Within r²SCAN, ZrGe3 in #63 is found to have a magnetic moment of 0.0 Bohr magnetons per atom.
P4/mmm MnGa (001)/F-43m AlP (100) was studied in r2SCAN+rVV10, where its shortest interatomic distance across the interface equals 2.44 Å.
Fm-3m LiH (100)/R-3m LiCoO2 (0001), fit 3 was studied in r2SCAN+rVV10, where its work per unit area to separate the interface into two free surfaces equals 0.765 J/m², its shortest interatomic distance across the interface equals 1.74 Å and its interface dipole equals 2.51 eV.
Fm-3m BaF2 (111)/Pnma MoO3 (100) was studied in r2SCAN+rVV10, where its work per unit area to separate the interface into two free surfaces equals 0.246 J/m², its shortest interatomic distance across the interface equals 2.88 Å and its interface dipole equals -0.0823 eV.
Within r2SCAN+rVV10 with HSE06 band edges, Au (001) on top of Sr-terminated SrHfO3 (010) (orthorhombic perovskite type) is found to have a barrier height Φ_Bn of 3.40 eV.
Within r²SCAN, Ta3Re3Co2B in #189 is found to have a magnetic moment of 0.0 Bohr magnetons per atom.
the junction between InGaAs (In content 68.75%) and In0.375Ga0.625As0.75Sb0.25, (001) orientation, at the in-plane lattice constant of In0.625Al0.375As was studied in HSE06 + SOC, where its conduction band offset E_c(In0.375Ga0.625As0.75Sb0.25) − E_c(In0.6875Ga0.3125As) equals 0.209 eV, its valence band offset E_v(In0.6875Ga0.3125As) − E_v(In0.375Ga0.625As0.75Sb0.25) equals -0.240 eV, its computed bandgap of In0.6875Ga0.3125As equals 0.464 eV and its computed bandgap of In0.375Ga0.625As0.75Sb0.25 equals 0.434 eV.
SrLa4AcGa5HfO18 in #143 was studied in r²SCAN, where its crystallographic density D_x equals 7.63 g/cm³, its energy above the lowest-energy combination of other phases equals 23 meV per atom and its crystal binding energy relative to isolated atoms equals 6.15 eV/atom.
WSi2 on Ge(001) was studied in r²SCAN, where its interface energy E_int equals 2.22 J/m².
Within r2SCAN+rVV10 with HSE06 band edges, P-62m TaN (10-11) on a Fm-3m HfO2 (110) substrate (remark: this method failed a lab check: a barrier's change between two metals on one substrate) is found to have a barrier height Φ_Bn of 1.55 eV and a barrier height Φ_Bp of 3.88 eV.
Fm-3m NbC(100) on Fm-3m SrO(100) was studied in r2SCAN+rVV10 with HSE06 band edges (remark: this method failed a lab check: a barrier's change between two metals on one substrate), where its barrier height Φ_Bn equals 1.64 eV and its barrier height Φ_Bp equals 3.14 eV.
Im-3m Fe (110)/Pca21 HfO2 (110) was studied in r2SCAN+rVV10 (remark: this method failed a lab check: work of separation), where its work per unit area to separate the interface into two free surfaces equals 2.10 J/m².